DFT results

(111)-oriented CoSi2 with a bare surface ending in the atomic planes Si, Co, Si, surface Co atom (bonded to 7 Si, and to Nb of the adsorbate; 0.6 Å below the adsorbate-free surface's top heavy atom; one of 3 alike) beside reacted NbCl5 (split into Cl3Nb (on Co and Si) and 2 × Cl (on Si)), surface concentration Γ = 0.91 nm⁻² | r²SCAN ΔSCF on r²SCAN+rVV10 geometries (remark: its lab check passed, but had no case like this; other products may be lower) | EB(Co 2p3/2) − EB(substrate Co 2p3/2): -0.15 eV | initial-state contribution to the substrate-referenced cobalt 2p3/2 binding-energy shift: 0.02 eV | final-state contribution to the Co 2p3/2 core-level shift relative to the substrate peak: -0.17 eV
bare Al(111) surface, Co atom (in C12H10Co2O6; bonded to 5 C and Co, and to Al of the surface; one of 2 alike) of reacted dicobalt hexacarbonyl tert-butylacetylene (rearranged), surface concentration Γ = 0.91 nm⁻² | PBEsol ΔSCF on r²SCAN+rVV10 geometries (remark: not checked against measurements; other products may be lower; less sure for a transition metal in a compound) | core-level Co 2p3/2 binding-energy shift (relative to Co bonded to 5 C and Co in gaseous CCTBA, after adding the adsorbate-free surface's work function): -2.65 eV
clean surface of InGaZnO4 in the amorphous phase, Co atom (bonded to 5 C and Co; one of 2 alike) of intact adsorbed dicobalt hexacarbonyl tert-butylacetylene, surface concentration Γ = 0.86 nm⁻² | HSE06 ΔSCF on r²SCAN+rVV10 geometries (remark: not checked against measurements; one small patch, and a learned potential made the glass; less sure for a transition metal in a compound) | core-level Co 2p3/2 binding-energy shift (relative to Co bonded to 5 C and Co in gaseous CCTBA): -0.03 eV
bare Co(0001) surface, surface Co atom (bonded to 9 Co, and to Br of the adsorbate; level with the adsorbate-free surface's top heavy atom; one of 6 alike) beside intact adsorbed HfBr4, surface concentration Γ = 1.19 nm⁻² | r²SCAN ΔSCF on r²SCAN+rVV10 geometries (remark: its lab check passed, but had no case like this; about the mean of a spin-split line) | EB(Co 2p3/2) − EB(substrate Co 2p3/2): -0.17 eV | initial-state contribution to the substrate-referenced cobalt 2p3/2 binding-energy shift: -0.18 eV | final-state contribution to the Co 2p3/2 core-level shift relative to the substrate peak: 0.01 eV